Simulation summary

Crystal  Symmetry  Functional  Formation energy referenced to the Cm phases of MoSSe and WSSe [meV atom⁻¹]
MoWS₂Se₂  Cm, #8  r²SCAN+rVV10  -2.364